{"compound": "tetragonal samarium platinum silicide SmPt₂Si₂(111) slab", "space_group": "P4/nmm", "method": "DFT-r2SCAN", "electron work function [eV]": 4.18}
{"compound": "tetragonal platinum silicide Pt₄Si(113) slab", "space_group": "P4/nmm", "method": "DFT-r2SCAN", "electron work function [eV]": 5.49}
{"compound": "tetragonal thulium platinum silicide TmPt₂Si₂(103) slab", "space_group": "I4/mmm", "method": "DFT-r2SCAN", "electron work function [eV]": 4.27}
{"compound": "orthorhombic lutetium platinum silicide LuPt₂Si(101) slab", "space_group": "Pnma", "method": "DFT-r2SCAN", "electron work function [eV]": 3.36}
{"compound": "orthorhombic PtSi", "space_group": "Pnma", "system": "(101) surface", "experiment": "PtSi (Pnma): work function 5.4 eV (approximate mid-value of reported values)", "method": "DFT-r2SCAN", "electron work function [eV]": 5.05}